Calculated properties

## tungsten silicide (WSi<sub>2</sub>) (I4/mmm), vacancy-mediated migration of copper, substitutional on the W site, paired with a W vacancy, chemical potentials limited by the elemental phases or spontaneous vacancy formation, competing compounds neglected
PBEsol on r2SCAN geometries results
remark: the same calculation in r2SCAN missed its lab check; may not be converged with the cell's size; an upper bound; diffusion in real samples may be far faster
Q with thermal equilibrium vacancies (W-rich limit): 9.71 eV
Q with thermal equilibrium vacancies (Si-rich limit): 8.37 eV

## amorphous SiO<sub>2</sub> with 4.1 OH/nm², reaction [C2H2O2]H* + RuO4 → [C2H2O2]ORuO2(OH)* at a full inhibitor layer of acetic acid (bound by AcOH + OH* → C2H3O2* + H2O; 3.4 per nm²), surface cell area 1.45 nm², p = 10 Pa
transition-state theory on rev-vdW-DF2//r2SCAN+rVV10 results
remark: not checked against measurements; one patch of a glass that a learned potential made; the slab has a lower form; with estimated vibrations
Arrhenius activation energy of the surface reaction starting from the adsorbed state at 250 °C: 1.25 eV
lg(k/s⁻¹) for the reaction starting from the adsorbed state, 250 °C: -0.8
log10 k<sub>r</sub> (reverse reaction, k<sub>r</sub> in s⁻¹) at 250 °C: -3.2
log10 of the probability of reaction per gas-surface collision at 250 °C: -13.0

## TiN (Fm-3m), (311) surface, 15.3 Å slab, relaxed in the 1×1 cell, cut between atomic planes 0.64 Å apart, with N outermost on one side and Ti on the other, on the side cut with N outermost, for the outermost N atom
r2SCAN meta-GGA results
remark: r2SCAN probably overstates the clean faces' magnetism
outward displacement from the ideal bulk position: -0.19 Å
magnitude of the lateral shift from the unrelaxed bulk position: 0.22 Å
net Bader charge: -1.39 e
shortest nitrogen-titanium distance: 1.909 Å
atomic magnetic moment: 0.00 μ_B

## AlH<sub>2</sub>F* dissociation to AlHF* + H* at the (111) surface of rhodium
harmonic transition-state theory on optB88-vdW//rev-vdW-DF2 results
remark: the same calculation in rev-vdW-DF2 missed its lab check on barriers; a bond is so stretched that an adsorbate may be little more than its pieces
lg(k<sub>rev</sub>/s⁻¹) at 300 °C, site-normalised, unit coverages: 12.7

## tetragonal (P42/nmc) ZrO<sub>2</sub> with Si on 6.25% of the cation sites, the dopants occupying adjacent cation planes in turn, normal to the b axis of the polar phase, unstrained Zr<sub>30</sub>Si<sub>2</sub>O<sub>64</sub> supercell
HSE06 on r2SCAN+rVV10 geometries results
remark: not checked against measurements
highest occupied state relative to that of the ferroelectric Pca2_1 phase (anion alignment): -0.16 eV
E<sub>CBM</sub> − E<sub>CBM</sub>(polar Pca21 phase), aligned at the anions: 0.21 eV

## InGaZnO<sub>4</sub> (amorphous, quench rate = 270 K/ps), 96 O atoms, defect-free quenched configuration #8
r2SCAN meta-GGA results
remark: not checked against measurements; a learned potential made the glass
site-averaged O 1s binding energy shift ΔE<sub>B</sub> without final-state effects for the 9 atoms with a first coordination shell of 2 Ga and 1 Zn, relative to the overall O average: -0.03 eV
site-averaged O 1s binding energy shift ΔE<sub>B</sub> without final-state effects for the 4 atoms with a first coordination shell of 2 Ga and 2 Zn, relative to the overall O average: 0.24 eV
site-averaged O 1s binding energy shift ΔE<sub>B</sub> without final-state effects for the 3 atoms with a first coordination shell of 1 Ga and 2 Zn, relative to the overall O average: -0.16 eV
site-averaged O 1s binding energy shift ΔE<sub>B</sub> without final-state effects for the 4 atoms with a first coordination shell of 1 Ga and 3 Zn, relative to the overall O average: 0.09 eV
site-averaged O 1s binding energy shift ΔE<sub>B</sub> without final-state effects for the 6 atoms with a first coordination shell of 2 In and 1 Ga, relative to the overall O average: -0.16 eV
avg. O 1s ΔBE vs. overall mean (initial state, 14 sites bonded to 2 In + 1 Ga + 1 Zn): 0.17 eV

## the gas-phase dissociative ionization e⁻ + MoClBr → MoBr + Cl⁺ + 2 e⁻
ωB97M-V//ωB97X-D3(BJ) results
remark: not checked against measurements
thermochemical threshold at 0 K: 16.89 eV

## reaction RuO<sub>2</sub>I<sub>2</sub>(g) + e⁻ → RuOI<sub>2</sub>⁻(g) + O(g)
PBE0-D3(BJ)//ωB97X-D3(BJ) results
remark: not checked against measurements
thermochemical threshold at 0 K: 0.89 eV

## missing oxygen atom in amorphous In-Ga-Zn oxide with In, Ga and Zn in the atomic ratio 1:3:2, 168-atom cell, configuration 5, Fermi energy at the conduction band edge, ½O<sub>2</sub> reference
HSE06 (relaxed in HSE06) results
remark: a learned potential made the glass; not checked against measurements
defect formation energy at the lowest-energy site, q = +2: 2.94 eV
defect formation energy at the lowest-energy site, q = 0: 2.53 eV

## one Li atom on free-standing graphene with a Stone-Wales defect
r2SCAN+rVV10 results
remark: this method missed its lab check
binding energy at the global-minimum site with respect to the free atom, positive if bound: 1.76 eV
ΔE<sub>TS</sub> for atom permeation, referenced to the gas-phase atom: 1.58 eV
adsorption energy at the most stable site relative to bulk Li, negative if more stable than the bulk: -0.14 eV
transition-state energy of through-layer migration, bulk lithium as reference: 3.20 eV
ΔE<sub>min</sub> (ref. adatom on pristine sheet): -0.37 eV
relative energy of the pass-through transition state (zero: adatom on pristine sheet): 2.97 eV

## gaseous GaH3(C2H4), name: (ethylene)trihydridogallium
binary-encounter-Bethe (BEB) theory on Hartree-Fock orbitals with an ωB97M-V threshold results
remark: not checked against measurements
total electron ionization cross section at 100 eV: 9.15 Å²
total electron ionization cross section at 200 eV: 7.26 Å²
total electron ionization cross section at 500 eV: 4.38 Å²
total electron ionization cross section at 1000 eV: 2.73 Å²

## gas-phase dissociation SiCl(NMe2)3 → Si(NMe2)3 + Cl
ωB97M-V//ωB97X-D3(BJ) results
remark: not checked against measurements
bond dissociation energy at 0 K: 5.22 eV

## gas-phase ion-pair formation e⁻ + GeMe3(OPh) → GeMe2(OPh)⁺ + CH3⁻ + e⁻
ωB97M-V//ωB97X-D3(BJ) results
remark: not checked against measurements
thermochemical threshold at 0 K: 9.74 eV

## interstitial H atom in the vicinity of the a-HfO<sub>2</sub>/a-InGa<sub>3</sub>Zn<sub>2</sub>O<sub>8</sub> interface, z = 3.8 Å into a-HfO<sub>2</sub> (z = 0 at interface 2), nearest bonded atoms 1 O at q = +1 and 3 Hf at q = -1
HSE06 hybrid DFT results
remark: one site in one model; a metastable level; includes a wider rearrangement of the stack; this method missed its lab check
0/-1 trap level above the valence band edge of amorphous InGa<sub>3</sub>Zn<sub>2</sub>O<sub>8</sub>: 1.91 eV
thermodynamic transition level (0/-1), energy below the conduction band minimum of amorphous InGa<sub>3</sub>Zn<sub>2</sub>O<sub>8</sub>: 0.95 eV
0/-1 trap level above the valence band edge of amorphous HfO<sub>2</sub>: 1.81 eV
thermodynamic transition level (0/-1), energy below the conduction band minimum of amorphous HfO<sub>2</sub>: 3.74 eV

## electron-induced ion-pair dissociation of gaseous HCNH into CH⁺ and NH⁻, parent molecule: iminomethyl radical
PBE0-D3(BJ)//ωB97X-D3(BJ) results
remark: not checked against measurements
thermochemical threshold at 0 K: 17.87 eV

## aqueous cleavage of the Si-O bond of Si(CH3)-O at a corner of the cage Si4O6, whose other corners bear H (a cluster model of a low-k organosilicate) by water (helped by H3PO4), direct reaction in 1 M etchant without forming an adduct, 3 extra explicit solvent waters
PBE0-D3(BJ)/SMD//B3LYP-D4 results
remark: this method missed its lab check; the change with temperature is unreliable
per-bond log10 TST rate (rate in s⁻¹) for 1 M etchant at T = 80 °C: 0.3
per-bond log10 TST rate (rate in s⁻¹) for 1 M etchant at T = 160 °C: 0.7